Calculated properties

r2SCAN+rVV10 predicts that Cs3Sc3Te2Se4 (P-3m1, #164) (elements: metals) has a formation energy E_f of the most favorable swap defect between two different elements of 3.56 eV.
DFT (r2SCAN) gives Ni2VPb intermetallic (Cmmm, #65) a ΔEf of 0.00 eV per atom.